Simulation summary

According to r²SCAN, cubic LiVRuSi (No. 216) has an average electron effective mass of 0.56 m_0.
At the DFT-LDA level, triclinic WSI₄ (No. 2) shows an average electron effective mass of 1.69 m_0.
At the HSE level, tetragonal BaAgCuAs₂ (No. 129) shows a formation enthalpy of -0.59 eV per atom.
According to LAK, tetragonal Ni₅Au₂Sb (No. 139) (on the lattice of Ni5Mn2Sb) has a calculated energy band gap of 0.00 eV.
At the PET-OMat-S (machine-learned potential) level, orthorhombic TaCo₆Ti₅ (No. 65) shows a formation enthalpy of -0.35 eV per atom.
At the rVV10 level, triclinic C₁₂H₁₂Br₂Cl₂AuN₂ (No. 2) shows a volume per atom of 12.3 A^3/atom.
At the evGW0@PBEsol level, hexagonal Bi₂Si₃O₉ (No. 176) (at 8 GPa) shows a calculated smallest valence-to-conduction band gap at the same k-point of 5.555 eV.
At the DFT-LDA level, rhombohedral KTiTe₂ (No. 160) shows a magnetization M of 0.00 μB per atom.
According to MS-PBEl, trigonal RhCo₅Ni₄ (No. 156) (-0.75% biaxial strain in the (0001) plane) has a DOS near EF (about ±0.2 eV) of 0.771 states/eV per atom, a spin polarization near EF of -55.97 % and a maximum spin magnetic moment on a single atom of 1.942 Bohr magnetons.
At the PBEsol+SOC level, rhombohedral RbCrSe₂ (No. 166) (spins up-down-up-down) shows a maximum spin magnetic moment on a single atom of 2.877 Bohr magnetons, a maximum magnitude of the site-projected orbital moment of 0.002 Bohr magnetons and an energy relative to the ferromagnetically initialized state of 69.81 meV per Cr atom.
At the TASK level, orthorhombic Cs₄Mg₂Cd₂BiSb₃ (No. 42) (at 1.5 GPa) shows an average electron effective mass of 0.23 m_0.
According to BLYP, monoclinic Ba₂Ir₃Pt (No. 12) has a DOS near EF (about ±0.4 eV) of 0.926 states/eV per atom.